NiPd2Ti5Si8 [Pm] (-1% equibiaxial strain in (001)) was studied in PET-OMat-S (machine-learned potential), where its V/N equals 14.4 Å3/atom.
Within r²SCAN, Co2CuFeLa4Ge8 [Cm] (2.5 GPa) is found to have a longest Ge–X distance (X = first-shell neighbor) of 2.577 Å and a relative volume variation of -2.381 %.
Cu2GdO4 [I41/a] was studied in r²SCAN (remark: doubtful: the cell's symmetry or starting geometry may have kept it from a lower structure), where its average DOS within approximately ±0.4 eV of the Fermi level equals 0.228 states/eV per atom and its spin polarization around the Fermi energy equals 88.26 %.
Within GW (G0W0@r2SCAN), GaAuCl4 [I-4] is found to have a calculated energy band gap of 4.19 eV.
ZnRhSr2N [P4/mmm] was studied in WC, where its ΔEf equals -0.56 eV per atom.
Mn4ZnSe2Te3 [I-4m2] was studied in MACE-MPA-0 (machine-learned potential), where its ΔEf equals -0.33 eV per atom.
3R-TaS2 [R3m] (uniaxial strain ε = -0.5% along [1-100]) was studied in r2SCAN+D3(BJ), where its average Poisson strain equals 0.106 %.
Zn3AuY2 [P4mm] was studied in r²SCAN, where its V/N equals 19.9 Å3/atom.